V₃Se₄ in C2/m, (010)-oriented surface, 8.3 Å thick film / r2SCAN meta-GGA (remark: not the ground state; doubtful: this method may have relaxed the cell to another structure than the given one) / net magnetization 0.94 μB/atom
Pd₅Ni in R32 / vdW-DF2 / net magnetization 0.42 μB/atom
NbCrTe₅ in P2₁/m, (010)-oriented surface, 9.6 Å thick film / DFT (PBEsol) / net magnetization 0.38 μB/atom
MgGdAg in P6̄2m, (101̄0)-oriented surface, 13.2 Å thick film / LDA (VWN) (remark: not the ground state) / net magnetization 2.44 μB/atom
MgYCo₃Cu in R3m / r2SCAN meta-GGA / net magnetization 0.60 μB/atom
Ta₂CrS₅Se in Cm / DFT (PBEsol) / net magnetization 0.22 μB/atom
FeCo5 in Cmmm, (010) surface, 15.8 Å film / HSE06 hybrid DFT / net magnetization 2.09 μB/atom
Fe₄Pt in I4/m, (110)-oriented surface, 9.2 Å thick film / r2SCAN+rVV10 / net magnetization 2.51 μB/atom
BaLaNiRuO₆ in I4̄, (100)-oriented surface, 11.1 Å thick film / HSE06 hybrid DFT (remark: doubtful: two programs disagree under PBEsol) / net magnetization 0.50 μB/atom
CsRbMnI6 in F-43m / HSE06 hybrid DFT / net magnetization 0.33 μB/atom
Ti3FeCoZn in I4/mmm / MS-PBEl / net magnetization 0.16 μB/atom
NpS₂ in P4/nmm, (001)-oriented surface, 14.9 Å thick film / HISS / net magnetization 1.29 μB/atom
PrCd₂, (101̄0)-oriented film, ca. 9 Å thick / PBEsol+U+SOC / net magnetization 0.84 μB/atom
Mn₅Te₄ in I4/m / r2SCAN meta-GGA / net magnetization 1.74 μB/atom
Mn₂Al₅Ga in Cmmm / DFT (PBEsol) / net magnetization 0.44 μB/atom
Ti₂Cu₃Al in P6₃/mmc / HSE06 hybrid DFT / net magnetization 0.55 μB/atom